At the RPBE level, the YCuGa (101) surface (space group Pnma) shows an E_ads of CO (RPBE) of -1.18 eV.